When Lu2AgNbO6 (Pnnm) is calculated with DFT-HSE06, the theoretical energy gap is 3.76 eV.
When AlO₉P₃ (C2/c, monoclinic) is calculated with DD-r2SCANH, the theoretical energy gap is 10.42 eV.
When CuCdCl₄·4H₂O (P1̄, triclinic) is calculated with DFT-HSE06, the theoretical energy gap is 3.60 eV.
When Li6MoAs3 (C2/m) is calculated with DFT-r2SCAN, the theoretical energy gap is 0.00 eV.
When CoCs₂O₃ (Cmcm, orthorhombic) is calculated with DFT-HSE06, the theoretical energy gap is 3.07 eV.
We ran DFT-HSE06 on MoNe₂S₂ (P3̄m1, trigonal) and found that its theoretical energy gap is 1.58 eV.
We ran DFT-HSE06 on CsFHgO (C2/m, monoclinic) and found that its theoretical energy gap is 3.90 eV.
When ClCu (I4₁/amd, tetragonal) is calculated with DFT-HSE06, the theoretical energy gap is 2.97 eV. Experimentally, ClCu (zincblende, F-43m) has a band gap of 3.4 eV.
When MgZnFe4O8 (R3m) is calculated with r2SCAN+U, the theoretical energy gap is 1.71 eV.
We ran DFT-r2SCAN on Mn5Ge2Si (Cmcm) and found that its theoretical energy gap is 0.00 eV.
We ran DD-r2SCANH with spin-orbit coupling on Cl₂HfN₂Ti (P2₁/m, monoclinic) and found that its theoretical energy gap is 2.87 eV.
We ran r2SCAN+rVV10 on MgNi₂Y₂ (P4/mbm, tetragonal) and found that its theoretical energy gap is 0.00 eV.